mBEEF gives MnC18N5H16O4 in No. 2 (+3% uniaxial strain along [001]) (remark: doubtful) a hole mass (harmonic mean over directions) of 1.470 m_e.
PBEsol gives magnesium lanthanum tantalum oxide (Mg2LaTaO6) in No. 148 (+3% uniaxial strain along [11-20], other dimensions held) (remark: doubtful) a hole mass (harmonic mean over directions) of 2.580 m_e.
HSE06 gives CdAu2GeS3Se in No. 8 (remark: doubtful: two programs disagree under PBEsol) a hole mass (harmonic mean over directions) of 0.484 m_e.
rSCAN gives tetragonal SiS2 in No. 122 (at 6 GPa) a hole mass (harmonic mean over directions) of 1.015 m_e.
PBEsol predicts that AgNa5As2S8 in No. 6 (remark: doubtful) has a hole mass (harmonic mean over directions) of 1.308 m_e.
TASK gives C8H6S2 in No. 14 (remark: doubtful) a hole mass (harmonic mean over directions) of 5.373 m_e.
AM05 gives wolframite-type MoMgO4 in No. 13 a hole mass (harmonic mean over directions) of 2.912 m_e.
mTASK gives SiI3At in No. 31 (at 6 GPa) a hole mass (harmonic mean over directions) of 0.630 m_e.